Simulation summary

We ran r²SCAN on calcium arsenide (Ca₃As₂) (space group No. 194) and found that its CBM effective mass is 0.25 m_0.
When Pb₃SrTa₂Se₉ (space group No. 164) is calculated with MS0, the calculated minimum direct band gap is 0.411 eV.
We ran r²SCAN on Ca₂ScPt₇P₃ (space group No. 119) and found that its V/N is 17.0 Å³ per atom.
We ran HSE06 on BaLaNiSbO6 (space group Cm) (at 4 GPa) and found that its magnetic moment is 0.20 μB/atom.
When CdSc4P4Se (space group R3m) is calculated with r²SCAN, the CBM effective mass is 3.07 m_0.
We ran MEAM (force field) on TiNi₃ (space group No. 11) and found that its Debye characteristic temperature from elastic data is 442.7 K.
We ran GGA-PBEsol on Sr₂Ni₃ZnGe₄ (space group No. 115) and found that its DOS near EF (about ±0.2 eV) is 0.481 states/eV per atom.
We ran HSE06 on Fe₂PtNi₄ (space group No. 44) and found that its DOS near EF (about ±0.2 eV) is 0.374 states/eV per atom, its spin polarization near the Fermi level is -47.13 % and its largest on-site spin moment is 3.370 Bohr magnetons.